Calculated properties

Compound  Symmetry  Functional  Atomic volume [Å³/atom]
Ta₂RhTe₆  C2/m, #12  r2SCAN+rVV10  26.5
Ta4AlC2S  P-6m2  r2SCAN  14.0
YRuGa₂  Pnma, #62  r2SCAN  18.5
Mg6ZnIn3  P21/m  r2SCAN  21.6
SbAsTe3  C2/m  r2SCAN+rVV10  31.4
LiGdCu₂F₈  I422, #97  r2SCAN+U  11.9
Na₃Er₂TmTe₆  C2/m, #12  r2SCAN+rVV10  30.4
WNi₂Pd₆  C2/m, #12  r2SCAN  14.0
C₁₅H₁₅IN₂O₄  Cc, #9  r2SCAN+rVV10  10.3
EuOsRhB₂  F222, #22  r2SCAN  15.0
Ca₃Zn₈Al  R3m, #160  r2SCAN  18.4
BaAg2GeTe3Se  P1  r2SCAN+rVV10  30.6
FeRh₂Pt  Pmm2, #25  r2SCAN  13.9
Cs₂HgTeBr₆  Fm3̄m, #225  r2SCAN+rVV10  37.0
ZrNiPdSn  F-43m  r2SCAN  16.7
AuS₂O₆F₂  P1̄, #2  r2SCAN+rVV10  14.1
Na₃Li₃MnBr₈  R3̄m, #166  r2SCAN+U+rVV10  24.1
LaNiN₃  C2/m, #12  r2SCAN  16.0
Mn₂Rh₉Cu  P4/mmm, #123  r2SCAN  13.6
SrLaScO₄  I4mm, #107  r2SCAN  14.6
Ba₂SnSbSe₅  Cmc2₁, #36  r2SCAN+rVV10  30.4
PbAm₃I₈  P3m1, #156  r2SCAN+rVV10  42.5
Ra₃Bi₂O₆  I4/mmm, #139  r2SCAN  20.3
Pt₄Au  R3̄m, #166  r2SCAN  15.7